First-principles data

With DFT-LDA, we obtain for a neutral Ti-on-Ga antisite in Ti4GaSiC2 in P-6m2 (32-atom cell, from the pure elements) (remark: doubtful: it includes the strain energy of another functional's geometry) an E$_{form}$ of 1.6 eV.
Calculations on a neutral interstitial H atom in Pd9 Y2 Zr1 in P4/mmm (24-site supercell, all Δμ = 0 relative to the elemental phases) with r2SCAN meta-GGA yield an E$_{form}$ of -0.2 eV.
With TM, we obtain for a neutral W interstitial in WMo3S2Te6 in Imm2 (24-atom cell, from the pure elements) (remark: doubtful: it includes the strain energy of another functional's geometry) an E$_{form}$ of 4.0 eV.
Calculations on a neutral Si vacancy defect in B2 Co9 Si4 in I$\bar{4}$2m (30-site supercell, all Δμ = 0 relative to the elemental phases) with DFT (PBEsol) yield an E$_{form}$ of 3.4 eV.
With rVV10, we obtain for a neutral S-on-Se antisite defect (site 4 of 7) in Pt2 S1 Se7 Ti2 in P3m1 (36-site supercell, all Δμ = 0 relative to the elemental phases) an E$_{form}$ of -0.2 eV.
With HSE06 hybrid DFT, we obtain for neutral interstitial Al in ordered ScGa$_{2.5}$Al$_{0.5}$ in Pbam (32-site supercell, all Δμ = 0 relative to the elemental phases) (remark: doubtful: it includes the strain energy of another functional's geometry) an E$_{form}$ of 2.6 eV.
With HSE06 hybrid DFT, we obtain for a neutral interstitial F atom in As1 Ga6 Sb5 in C2 (36-site supercell, all Δμ = 0 relative to the elemental phases) (remark: doubtful: it includes the strain energy of another functional's geometry) an E$_{form}$ of -1.6 eV.
Calculations on a neutral Ga-on-Sc antisite defect in Fe1 Ga3 Sc3 Sn2 in P$\bar{6}$2m (27-site supercell, all Δμ = 0 relative to the elemental phases) with PET-OMat-S (machine-learned potential) yield an E$_{form}$ of 1.9 eV.
Calculations on a neutral N vacancy (site 4 of 6) in Ga3AlN3As in Pm (32-atom cell, from the pure elements) with r2SCAN meta-GGA (remark: doubtful) yield an E$_{form}$ of 2.5 eV.
With r2SCAN meta-GGA, we obtain for a neutral Si vacancy defect in Al3 Rh1 Sc2 Si2 Y1 in Amm2 (36-site supercell, all Δμ = 0 relative to the elemental phases) an E$_{form}$ of 2.6 eV.
With DFT (PBEsol), we obtain for a neutral Mn-on-Ge antisite in MnAlGe in Pnma (24-atom cell, from the pure elements) (remark: doubtful) an E$_{form}$ of 1.2 eV.
With PET-OMAD-S (machine-learned potential), we obtain for a neutral Ir vacancy defect (site 3 of 4) in Ir9 Sc2 Zr1 in P4/mmm (24-site supercell, all Δμ = 0 relative to the elemental phases) an E$_{form}$ of 2.2 eV.